Calculated properties

Compound & Symmetry & Case & Method & Remark & Result \\
\hline
rock-salt LaTe & Fm-3m, #225 & (001) face, 6.4 Å thick layer & PBE+D3(BJ) & - & mean density of states in a window of roughly ±0.2 eV centred on EF 0.541 states/eV per atom \\
Co2BaAs2 & I4/mmm, #139 & (101) face, 11.0 Å thick layer & PBEsol & - & mean density of states in a window of roughly ±0.2 eV centred on EF 0.821 states/eV per atom; spin polarization near the Fermi level -7.23 % \\
CuSnO2 & P4mm, #99 & 2D sheet, 2-layer stack & LDA & doubtful & mean density of states in a window of roughly ±0.2 eV centred on EF 0.410 states/eV per atom \\
orthorhombic PdSe2 & Pbca, #61 & (100) face, 15.8 Å thick layer & PBEsol & - & mean density of states in a window of roughly ±0.2 eV centred on EF 0.572 states/eV per atom \\